Calculated properties

With GFN1-xTB (tight binding), we obtain for Ga3AlAs3Sb (R3m) (+2.4% shear strain between [0001] and [1-100]) an energy relative to the unstrained cell of -0.332 meV/atom and a shear stress of 0.250 GPa.
Calculations on SnGeSi (C2/m) (-0.8% biaxial strain in the (100) plane) with DFT (LDA) yield an energy relative to the unstrained cell of 1.509 meV/atom and a mean in-plane stress, positive in tension of -1.246 GPa.
With DFT-PBEsol, we obtain for Rb2PdF3Cl (Amm2) (+6.75% shear strain between [001] and [010]) an energy relative to the unstrained cell of 4.085 meV/atom and a shear stress of 0.875 GPa.
With r2SCAN+rVV10, we obtain for gamma-GeTe (Pnma) (+1% biaxial strain in the (001) plane) an energy relative to the unstrained cell of 1.208 meV/atom and a mean in-plane stress, positive in tension of 0.692 GPa.
Calculations on Sr2CAs2ClBr (Cm) (-1% uniaxial strain along [010]) with SevenNet-0+D3(BJ) (machine-learned potential) (remark: doubtful: it relaxed to a cell whose proportions differ from the given one's by over 8%) yield an energy relative to the unstrained cell of -0.021 meV/atom and a uniaxial stress, positive in tension of 0.036 GPa.
Calculations on ZrNbSn (I4/mmm) (+2% biaxial strain in the (110) plane) with MACE-MPA-0 (machine-learned potential) yield an energy relative to the unstrained cell of 17.09 meV/atom and a mean in-plane stress, positive in tension of 6.117 GPa.
With DFT-PBEsol, we obtain for LuMgNO (P4/mmm) (+2% biaxial strain in the (110) plane) an energy relative to the unstrained cell of 10.75 meV/atom and a mean in-plane stress, positive in tension of 6.974 GPa.
With DFT (LDA), we obtain for hexagonal LiO (P63/mmc) (+1.6% biaxial strain in the (0001) plane) an energy relative to the unstrained cell of 2.815 meV/atom and a mean in-plane stress, positive in tension of 3.575 GPa.
With DFT-PBEsol, we obtain for CdSiBi2 (I-42d) (+2% uniaxial strain along [100]) an energy relative to the unstrained cell of 1.316 meV/atom and a uniaxial stress, positive in tension of 0.651 GPa.
Calculations on ordered AlP0.25As0.75 (P-4m2) (+3% biaxial strain in the (001) plane, other dimensions held) with GFN1-xTB (tight binding) yield an energy relative to the unstrained cell of 16.50 meV/atom and a mean in-plane stress, positive in tension of 3.798 GPa.
With EAM (force field), we obtain for ordered Ta5Mo0.5W0.5 (C2/m) (+1.5% biaxial strain in the (001) plane) an energy relative to the unstrained cell of 7.785 meV/atom and a mean in-plane stress, positive in tension of 4.674 GPa.
Calculations on NaCl-type BaO (+2.4% biaxial strain in the (001) plane, other dimensions held) with r2SCAN+D4 yield an energy relative to the unstrained cell of 11.72 meV/atom and a mean in-plane stress, positive in tension of 3.743 GPa.
With PET-MAD-S 1.6 (machine-learned potential), we obtain for wurtzite MgSe (+2.4% biaxial strain in the (10-10) plane, other dimensions held) an energy relative to the unstrained cell of 9.743 meV/atom and a mean in-plane stress, positive in tension of 2.359 GPa.
Calculations on Mn3FeAl4 (P4/mmm) (+3% biaxial strain in the (110) plane) with SevenNet-0 (machine-learned potential) yield an energy relative to the unstrained cell of 15.69 meV/atom and a mean in-plane stress, positive in tension of 5.987 GPa.
Calculations on LiZrPtIn (F-43m) (-1% biaxial strain in the (001) plane) with vdW-DF3-opt2 yield an energy relative to the unstrained cell of 1.785 meV/atom and a mean in-plane stress, positive in tension of -1.598 GPa.
With r2SCAN+rVV10, we obtain for ordered Sn0.1Si0.3Ge0.6 (Cm) (+3.38% shear strain between [010] and [100]) an energy relative to the unstrained cell of 3.474 meV/atom and a shear stress of 1.444 GPa.
Calculations on Sr2TeBr2 (R-3m) (+0.75% uniaxial strain along [0001]) with rev-vdW-DF2 yield an energy relative to the unstrained cell of 0.094 meV/atom and a uniaxial stress, positive in tension of 0.117 GPa.
Calculations on ordered Mg0.5Zn0.5Te (Pmc21) (+1.2% biaxial strain in the (100) plane) with DFT-PBEsol yield an energy relative to the unstrained cell of 2.023 meV/atom and a mean in-plane stress, positive in tension of 0.884 GPa.
Calculations on beta-As2Te3 (R-3m) (-1.5% uniaxial strain along [0001]) with DFT (LDA) yield an energy relative to the unstrained cell of 0.733 meV/atom and a uniaxial stress, positive in tension of -0.584 GPa.
With DFT-r2SCAN, we obtain for In4GaPAs4 (R3m) (+3% biaxial strain in the (0001) plane) an energy relative to the unstrained cell of 18.32 meV/atom and a mean in-plane stress, positive in tension of 3.484 GPa.
Calculations on PbSn4SeTe4 (I4mm) (+3% biaxial strain in the (100) plane, other dimensions held) with DFT-PBEsol yield an energy relative to the unstrained cell of 14.55 meV/atom and a mean in-plane stress, positive in tension of 2.236 GPa.
Calculations on GaAlAsSb (Pmc21) (+1% biaxial strain in the (100) plane) with PBEsol+D3(BJ) yield an energy relative to the unstrained cell of 2.090 meV/atom and a mean in-plane stress, positive in tension of 1.337 GPa.
Calculations on B2NP (Pmn21) (+3.6% shear strain between [100] and [010]) with PET-MAD-S 1.6+D3(BJ) (machine-learned potential) yield an energy relative to the unstrained cell of 6.972 meV/atom and a shear stress of 7.223 GPa.
With DFT-PBEsol, we obtain for ordered BeTe0.75Se0.25 (Amm2) (+1% biaxial strain in the (010) plane) an energy relative to the unstrained cell of 1.350 meV/atom and a mean in-plane stress, positive in tension of 0.987 GPa.
With DFT-r2SCAN, we obtain for Zn6S2TeSe3 (P1) (+0.75% uniaxial strain along [001]) an energy relative to the unstrained cell of 0.329 meV/atom and a uniaxial stress, positive in tension of 0.628 GPa.
Calculations on Cr3Si-type Nb3Rh (+0.75% biaxial strain in the (001) plane) with PET-MAD-S 1.6 (machine-learned potential) yield an energy relative to the unstrained cell of 2.312 meV/atom and a mean in-plane stress, positive in tension of 2.761 GPa.
With PET-OMAD-S (machine-learned potential), we obtain for CdSnPAs (I212121) (+2% biaxial strain in the (100) plane, other dimensions held) an energy relative to the unstrained cell of 8.016 meV/atom and a mean in-plane stress, positive in tension of 2.317 GPa.
Calculations on Y2AlN3 (Immm) (+2.4% biaxial strain in the (010) plane) with DFT (LDA) yield an energy relative to the unstrained cell of 17.23 meV/atom and a mean in-plane stress, positive in tension of 8.669 GPa.
Calculations on Ca2Si (Fm-3m) (+1.5% uniaxial strain along [001]) with PET-MAD-S 1.6 (machine-learned potential) yield an energy relative to the unstrained cell of 1.844 meV/atom and a uniaxial stress, positive in tension of 1.298 GPa.
Calculations on CuAu-ordered CuInSe2 (+3% biaxial strain in the (001) plane) with rSCAN yield an energy relative to the unstrained cell of 8.547 meV/atom and a mean in-plane stress, positive in tension of 1.866 GPa.
Calculations on β-Si3N4 (-2% uniaxial strain along [0001]) with DFT-r2SCAN yield an energy relative to the unstrained cell of 7.164 meV/atom and a uniaxial stress, positive in tension of -11.17 GPa.
With DFT-PBEsol, we obtain for HgZn3STe3 (P3m1) (+0.8% biaxial strain in the (10-10) plane) an energy relative to the unstrained cell of 0.860 meV/atom and a mean in-plane stress, positive in tension of 0.660 GPa.